Simulation summary

Calculations on pyridine adsorbed on the clean W(110) surface (associative (non-dissociative) adsorption at 0.88 nm⁻²) with r2SCAN+rVV10 yield a shortest bond from adsorbate C to surface W of 2.19 Å, a shortest bond from adsorbate H to surface W of 2.22 Å, a shortest bond from adsorbate N to surface W of 2.08 Å, a largest change in C–N bond distance upon adsorption of 0.081 Å, a largest C-C bond length change upon adsorption of 0.071 Å and a largest change in C–H bond distance upon adsorption of 0.031 Å.